Calculated properties

According to r2SCAN+rVV10, triclinic C32H36N8O2Tl2 [P-1, triclinic] has an electron DOS effective mass of 6.3 m_0, an effective conduction band density of states (300 K) of 4e+20 per cm³, an energy separation between the two lowest conduction bands of 0.00 eV, a hole mass of 23 m_0, a valence band DOS mass of 17 m_0 and a valence-band effective DOS at 300 K of 1.7e+21 per cm³.

According to r2SCAN+U, monoclinic Cr1 F5 Sr1 [P2_1/c, monoclinic] has an electron DOS effective mass of 7.6 m_0, an effective conduction band density of states (300 K) of 5.2e+20 per cm³, an energy of the next same-spin conduction band above the lowest conduction band of 0.00 eV, a valence band DOS mass of 28 m_0, a valence-band effective DOS at 300 K of 3.7e+21 per cm³ and an energy separation to the next valence band of the same spin of 0.00 eV.

According to r2SCAN+U, orthorhombic F2 Mn1 [Pbcn, orthorhombic] has an electron DOS effective mass of 0.52 m_0, an effective conduction band density of states (300 K) of 9.4e+18 per cm³, an energy of the next same-spin conduction band above the lowest conduction band of 1.83 eV, a hole mass of 9.7 m_0, a valence band DOS mass of 16 m_0 and a valence-band effective DOS at 300 K of 1.6e+21 per cm³.

According to r2SCAN+U, monoclinic Ni1 O14 P5 [P2_1/c, monoclinic] has an electron DOS effective mass of 11 m_0, an effective conduction band density of states (300 K) of 9.7e+20 per cm³, an energy of the next same-spin conduction band above the lowest conduction band of 0.00 eV, a hole mass of 30 m_0, a valence band DOS mass of 13 m_0 and a valence-band effective DOS at 300 K of 1.2e+21 per cm³.